crystal	case	method	remark	Δ$_{r}$H(298 K) [eV]
RhH(PF$_{3}$)$_{4}$(g) + 1/4 O$_{2}$(g) → Rh(s) + 4 PF$_{3}$(g) + 1/2 H$_{2}$O(g)	-	ωB97M-V with measured sublimation enthalpies	this method missed its lab check	0.24
reaction MoCp2Cl2(g) + 1/2 Si2H6(g) → Mo(s) + 2 CpH(g) + SiCl2(g) + 1/2 H2(g)	-	ωB97M(2) with measured sublimation enthalpies	the same calculation in ωB97M-V missed its lab check	1.07
reaction 2 Cu(hfac)(vtms)(g) → Cu(s) + Cu(hfac)2(g) + 2 vtms(g)	hfac: hexafluoroacetylacetonate, vtms: vinyltrimethylsilane, SiC5H12	ωB97M(2) with measured sublimation enthalpies	the same calculation in ωB97M-V missed its lab check	1.53
reaction Ni(acac)2(g) + CH3CH2OH(g) → Ni(s) + 2 Hacac(g) + CH2CHOH(g)	Hacac: acetylacetone (enol), acac: acetylacetonate	ωB97M-V with measured sublimation enthalpies	this method missed its lab check	0.55
Mo(N(CH$_{3}$)$_{2}$)4 + 2 SiH$_{3}$CH$_{3}$ → MoSi$_{2}$ + 4 CH$_{3}$NCH$_{2}$ + 4 H$_{2}$ + 2 CH$_{4}$, with MoSi$_{2}$ as the solid and all other species gaseous	-	ωB97M-V with measured sublimation enthalpies and rev-vdW-DF2's formation energy of the solid	this method missed its lab check	-0.19
the reaction TiCpCl3(g) + 4 SiH2Cl2(g) → TiSi2(s) + CpH(g) + 2 SiCl2(g) + 7 HCl(g)	-	ωB97M-V with measured sublimation enthalpies and rev-vdW-DF2's formation energy of the solid	this method missed its lab check	8.06
the reaction Ru(PhEt)(chd)(g) + 5/2 (CH3)3CNH2(g) → Ru(s) + 43/4 C2H4(g) + 5/2 HCN(g)	PhEt: ethylbenzene, chd: 1,3-cyclohexadiene	ωB97M-V with measured sublimation enthalpies	this method missed its lab check	10.37